Calculations on TiSn3S6Se2 (C2) (+0.8% biaxial strain in the (100) plane) with PET-OMat-S (machine-learned potential) yield a strain energy of 0.575 meV/atom and an average in-plane normal stress (+ tensile, − compressive) of 0.448 GPa.